DFT results

crystal, system, method, remark, "mean O 1s binding energy shift in the initial-state approximation, relative to the same atoms without the defect [eV]"
a-InGaZnO4, "12 non-hydroxyl O atoms (those within 4 Å of the defect) at interstitial H (charge -1; as a hydroxyl; nearest metals Ga at 2.7 Å, In at 2.8 Å, In at 2.8 Å, Zn at 2.9 Å and In at 2.9 Å)", r2SCAN, "not checked against measurements; a learned potential made the glass; it may ionize in a larger cell; metals trap two of the electrons, and in HSE06 such forms are almost never as stable as charge +1; without the cell's charged background, about 0.2 eV higher per unit of positive charge", -0.13